{"compound": "cyclo[C(C(CH3)2)CHCHC(CH3)CHCH]_ad → cyclo[C(C(CH2)(CH3))CHCHC(CH3)CHCH]_ad + H_ad on the (10-11) surface of Ru", "method": "r2SCAN+rVV10//rev-vdW-DF2", "remark": "not checked against measurements", "ΔEr (each adsorbed species calculated separately) [eV]": -0.76}
{"compound": "reaction AlF* + H* → Al* + HF* on Al/Ir-terminated IrAl(110)", "method": "rev-vdW-DF2", "remark": "this method puts whole depositions too far uphill", "ΔEr (each adsorbed species calculated separately) [eV]": 2.59}
{"compound": "formation of Al(N(CH3)2)2Cl* and Cu* from Al(N(CH3)2)2* and CuCl* on the Al-terminated (001) facet of θ-phase CuAl2", "method": "optB88-vdW//rev-vdW-DF2", "remark": "this method puts whole depositions too far uphill; the surface itself rearranges", "ΔEr (each adsorbed species calculated separately) [eV]": -0.48}
{"compound": "N(CH3)3 loss from AlH(N(CH3)3)* to give AlH* + N(CH3)3* on iridium (111)", "method": "r2SCAN+rVV10//rev-vdW-DF2", "remark": "this method puts whole depositions too far uphill; a bond is so stretched that an adsorbate may be little more than its pieces", "ΔEr (each adsorbed species calculated separately) [eV]": 0.55}
{"compound": "β-Si3N4(0001) with NH2 and NH coverages of 6.0 and 6.0 nm⁻²", "system": "etch step (*N)2GeF2 + H2O(g) → (*N)GeF2(OH) + *NH (H2O breaking the Ge-N back bond; once the site has reacted with 1 HF; Ge in place of the reacting Si atom; the site also has a dative bond to *NH2), lateral cell size: 1.50 nm²", "method": "r2SCAN+rVV10", "remark": "not checked against measurements; other bonds change too", "reaction energy E_rxn of product formation at the best site located, referenced to infinitely separated reactants [eV]": -0.60}
{"compound": "elementary step Ni(cyclo[CCHCHCHCH])* → Ni* + cyclo[CCHCHCHCH]* over NiSi2(111) with Si termination", "method": "optB88-vdW//rev-vdW-DF2", "remark": "this method puts whole depositions too far uphill", "ΔEr (each adsorbed species calculated separately) [eV]": 0.29}
{"compound": "AlBr* → Al* + Br* on Mo(110)", "method": "optB88-vdW//rev-vdW-DF2", "remark": "this method puts whole depositions too far uphill", "ΔEr (each adsorbed species calculated separately) [eV]": -0.49}
{"compound": "amorphous Ta2O5 with 4.7 OH per 100 Å² of surface", "system": "reaction Ru(dmbd)(CO)3 → Ru(dmbd)(CO)2* + CO (Ru(dmbd)(CO)3 = tricarbonyl(2,3-dimethylbutadiene)ruthenium), 1.27 nm² periodic slab model", "method": "rev-vdW-DF2//r2SCAN+rVV10", "remark": "not checked against measurements; one patch of a glass that a learned potential made; other bonds change too; the slab has a lower form", "reaction energy to the adsorbed products, relative to the separated reactants [eV]": 0.25, "reaction energy including product desorption, relative to the separated reactants [eV]": 0.47, "by-product desorption energy [eV]": 0.22}
{"compound": "CH2CHCHO* + O* -> CHCHCHO* + OH* on Cu (111)", "method": "rev-vdW-DF2", "remark": "not checked against measurements", "ΔEr (each adsorbed species calculated separately) [eV]": -0.01}
{"compound": "surface reaction CH3CH2C(ads) → CH3CHC(ads) + H(ads) on C49-TiSi2(021) with Si termination (lattice parameters a < c < b)", "method": "optB88-vdW//rev-vdW-DF2", "remark": "not checked against measurements", "ΔEr (each adsorbed species calculated separately) [eV]": 0.33}
{"compound": "elementary step *CH3CHCHC → *CH3CCHC + *H on the Ni/Si-terminated (010) facet of NiSi in the cell setting with b < a < c", "method": "RPBE//rev-vdW-DF2", "remark": "not checked against measurements", "ΔEr (each adsorbed species calculated separately) [eV]": 0.21}
{"compound": "surface reaction CH3CH2CH2C_ads → CH3CH2CHC_ads + H_ads on RhAl(110), Al/Rh termination", "method": "optB88-vdW//rev-vdW-DF2", "remark": "not checked against measurements", "ΔEr (each adsorbed species calculated separately) [eV]": -0.19}